Calculated properties

With r²SCAN ΔSCF on r²SCAN+rVV10 geometries, we obtain for a surface Mo atom (bonded to O and 10 Mo, and to O and C of the adsorbate; 1.1 Å below the adsorbate-free surface's top heavy atom; one of 2 alike) beside intact adsorbed tricarbonyl(2,3-dimethylbutadiene)ruthenium on Mo(110) with half a monolayer of O adsorbed at three-fold hollows in a (2×1) pattern (coverage 0.89 per nm²) (remark: its lab check passed, but had no case like this; at best metastable, as a reacted form is lower) a core-level Mo 3d5/2 binding energy (from the Fermi level, calibrated to one measured line) of 228.13 eV, a core-level Mo 3d5/2 binding-energy shift (relative to the substrate's own line) of 0.24 eV, an initial-state part of the Mo 3d5/2 shift (relative to the substrate's own line) of 0.35 eV and a final-state (screening) part of the Mo 3d5/2 shift (relative to the substrate's own line) of -0.11 eV.